compound  space group  theory  net magnetic moment μ [μB/atom]
(NH4)2PbBiTe2F3  #160  optB86b-vdW  0.00